First-principles data

r²SCAN predicts that La₂LiO₆Pt [#14] has an absolute local spin moment on Pt including SOC of 0.22 μB and a total ms (with SOC) of 0.68 μB per formula unit.